First-principles data

Formula & Theory & Result \\
\hline
orthorhombic BaZnF4(010) with a cubic antiperovskite Sr3BiN(110) overlayer & r2SCAN+rVV10 with HSE06 band edges & valence band step from BaZnF4 to Sr3BiN 6.51 eV; conduction band step from BaZnF4 to Sr3BiN 0.0728 eV \\
orthorhombic GeSe(100) with a rhombohedral CdCl2(0001) overlayer & r2SCAN+rVV10 with HSE06 band edges & valence band step from GeSe to CdCl2 -3.89 eV; conduction band step from GeSe to CdCl2 -0.357 eV \\
rhombohedral Al2O3(01-12) with a rhombohedral CdCN2(01-12) overlayer & r2SCAN+rVV10 with HSE06 band edges & valence band step from Al2O3 to CdCN2 1.81 eV; conduction band step from Al2O3 to CdCN2 -2.79 eV \\
Pna21 ZnCl2(100) on C2/c BiVO4(110) & r2SCAN+rVV10 with HSE06 band edges & valence band step from BiVO4 to ZnCl2 -0.877 eV; conduction band step from BiVO4 to ZnCl2 1.55 eV \\
hexagonal WSe2(0001) with an orthorhombic PtF4(100) overlayer, lattice match 2 & r2SCAN+rVV10 with HSE06 band edges & valence band step from WSe2 to PtF4 -2.15 eV; conduction band step from WSe2 to PtF4 -0.265 eV \\
hexagonal GaN(0001)A with a rhombohedral Al4C3(0001) overlayer, lattice match 2 & r2SCAN+rVV10 with HSE06 band edges & valence band step from GaN to Al4C3 1.42 eV; conduction band step from GaN to Al4C3 0.364 eV \\
cubic C(100) with a cubic SrO(100) overlayer & r2SCAN+rVV10 with HSE06 band edges & valence band step from C to SrO 0.638 eV; conduction band step from C to SrO 0.107 eV \\
monoclinic TaON(100) with a rhombohedral IrF3(01-12) overlayer & r2SCAN+rVV10 with HSE06 band edges & valence band step from TaON to IrF3 0.858 eV; conduction band step from TaON to IrF3 1.01 eV \\
tetragonal Rb2HgO2(101) with a trigonal HfS2(0001) overlayer & r2SCAN+rVV10 with HSE06 band edges & valence band step from Rb2HgO2 to HfS2 -0.891 eV; conduction band step from Rb2HgO2 to HfS2 -2.44 eV \\
rhombohedral Al4C3(0001) with a tetragonal SrHBr(001) overlayer & r2SCAN+rVV10 with HSE06 band edges & valence band step from Al4C3 to SrHBr -2.42 eV; conduction band step from Al4C3 to SrHBr 0.213 eV \\
I-4 ZnAl2Se4(100) on F-43m ZnSe(100) & r2SCAN+rVV10 with HSE06 band edges & valence band step from ZnSe to ZnAl2Se4 -0.445 eV; conduction band step from ZnSe to ZnAl2Se4 0.442 eV \\
cubic AlP(110) with a cubic CdSe(110) overlayer & r2SCAN+rVV10 with HSE06 band edges & valence band step from AlP to CdSe 0.113 eV; conduction band step from AlP to CdSe -0.762 eV \\